Task: estimate the PBEsol result for AlInSc$_{2}$N$_{4}$ (space group No. 166) ((0001) biaxial strain, ε = -1.2%).
Answer: average volume per atom 10.6 Å³ per atom

Task: estimate the PBEsol result for SrKCO$_{3}$F (space group No. 187) (uniaxial [0001] strain of +0.75%).
Answer: ε(0) 12.2

Q: What does SevenNet-l3i5 (machine-learned potential) give for NbPb$_{2}$AlO$_{6}$ (space group No. 25)?
A: The wavenumber of the lowest-lying optical phonon at the Brillouin zone centre (negative if imaginary) is -35.03 cm⁻¹.

Task: estimate the PBE result for NbBi$_{2}$Y$_{4}$SbSe$_{14}$ (space group No. 12).
Answer: average distance from the Se site to its first coordination shell 2.814 Å